{"formula": "BiO(NO3)", "sg": "Aem2", "xc": "r2SCAN+D4", "G [GPa]": 21, "tensile modulus [GPa]": 52}
{"formula": "Ni₂InSbO₆", "sg": "R3, rhombohedral", "xc": "r2SCAN+rVV10", "G [GPa]": 82, "tensile modulus [GPa]": 216}
{"formula": "ordered AgGa₀.₅Al₀.₅S₂", "sg": "I-4, tetragonal", "xc": "r2SCAN+rVV10", "G [GPa]": 18, "tensile modulus [GPa]": 51}
{"formula": "Al₃O₃N", "sg": "R-3m, rhombohedral", "xc": "r2SCAN+rVV10", "G [GPa]": 150, "tensile modulus [GPa]": 372, "lab value": "Al3O3N (spinel, Fd-3m): Young's modulus = 330 GPa (298 K)"}
{"formula": "TiMo3", "sg": "Immm", "xc": "r2SCAN", "G [GPa]": 86, "tensile modulus [GPa]": 230}
{"formula": "Ag₂ZnSiSe₃S", "sg": "Cm, monoclinic", "xc": "r2SCAN", "G [GPa]": 19, "tensile modulus [GPa]": 50}
{"formula": "Y₄ThN₅", "sg": "I4/m, tetragonal", "xc": "r2SCAN+rVV10", "G [GPa]": 116, "tensile modulus [GPa]": 285}
{"formula": "Cd₈Zn₃TcTe₁₂", "sg": "P1, triclinic", "xc": "r2SCAN+rVV10", "G [GPa]": 15, "tensile modulus [GPa]": 40}
{"formula": "Ni₂Pt₃", "sg": "P-1, triclinic", "xc": "r2SCAN", "G [GPa]": 81, "tensile modulus [GPa]": 217}
{"formula": "Ca₂Zr₃O₈", "sg": "C2/m, monoclinic", "xc": "r2SCAN", "G [GPa]": 52, "tensile modulus [GPa]": 136}
{"formula": "Ag₃Au₄", "sg": "Immm, orthorhombic", "xc": "r2SCAN+rVV10", "G [GPa]": 32, "tensile modulus [GPa]": 89}
{"formula": "LiCu₇", "sg": "Fm-3m, cubic", "xc": "r2SCAN", "G [GPa]": 48, "tensile modulus [GPa]": 130}
{"formula": "Sr₃Cu₂Sc₂O₅S₂", "sg": "I4/mmm, tetragonal", "xc": "r2SCAN", "G [GPa]": 50, "tensile modulus [GPa]": 128}
{"formula": "ScMn₂Al₅", "sg": "I4/mmm, tetragonal", "xc": "r2SCAN", "G [GPa]": 83, "tensile modulus [GPa]": 188}
{"formula": "GaSiTe", "sg": "R-3m, rhombohedral", "xc": "r2SCAN+D4", "G [GPa]": 23, "tensile modulus [GPa]": 57}
{"formula": "Ti₅CuSb₃", "sg": "P6₃/mcm, hexagonal", "xc": "r2SCAN", "G [GPa]": 77, "tensile modulus [GPa]": 192}
{"formula": "CdAl₂GeN₄", "sg": "I-42m, tetragonal", "xc": "r2SCAN", "G [GPa]": 100, "tensile modulus [GPa]": 255}
{"formula": "ordered AgGa₀.₅Al₀.₅Se₂", "sg": "I-4, tetragonal", "xc": "r2SCAN+rVV10", "G [GPa]": 15, "tensile modulus [GPa]": 42}
{"formula": "ZrGeO4", "sg": "I41/a", "xc": "r2SCAN", "G [GPa]": 98, "tensile modulus [GPa]": 256}
{"formula": "BaAg₂", "sg": "Imma, orthorhombic", "xc": "LDA", "G [GPa]": 20, "tensile modulus [GPa]": 53}
{"formula": "LiMg₃Zn", "sg": "Cmcm, orthorhombic", "xc": "r2SCAN", "G [GPa]": 33, "tensile modulus [GPa]": 80}
{"formula": "ZrRu3B", "sg": "Pm-3m", "xc": "r2SCAN", "G [GPa]": 152, "tensile modulus [GPa]": 379}
{"formula": "PdSbAs", "sg": "P2₁3, cubic", "xc": "r2SCAN", "G [GPa]": 47, "tensile modulus [GPa]": 123}
{"formula": "Fe13Si3", "sg": "Pm-3m", "xc": "r2SCAN", "G [GPa]": 47, "tensile modulus [GPa]": 130}
{"formula": "SrCo2Al9", "sg": "P6/mmm", "xc": "r2SCAN", "G [GPa]": 68, "tensile modulus [GPa]": 163}
{"formula": "Ag₃AsS₄", "sg": "P-43m, cubic", "xc": "r2SCAN", "G [GPa]": 13, "tensile modulus [GPa]": 35}
{"formula": "CoNbO₄", "sg": "I4₁md, tetragonal", "xc": "r2SCAN", "G [GPa]": 111, "tensile modulus [GPa]": 288}
{"formula": "CoSi₂₆C₂₇", "sg": "F-43m, cubic", "xc": "r2SCAN", "G [GPa]": 180, "tensile modulus [GPa]": 426}
{"formula": "Na₂GeTeO₆", "sg": "P-31c, trigonal", "xc": "r2SCAN", "G [GPa]": 49, "tensile modulus [GPa]": 126}
{"formula": "Li₂GaBO₄", "sg": "I-4, tetragonal", "xc": "r2SCAN", "G [GPa]": 71.1, "tensile modulus [GPa]": 179}
{"formula": "Mg₂Ni₄C", "sg": "I4₁/amd, tetragonal", "xc": "PBEsol", "G [GPa]": 72, "tensile modulus [GPa]": 187}
{"formula": "Ca₅Nb₅O₁₇", "sg": "Pnnm, orthorhombic", "xc": "r2SCAN", "G [GPa]": 65, "tensile modulus [GPa]": 166}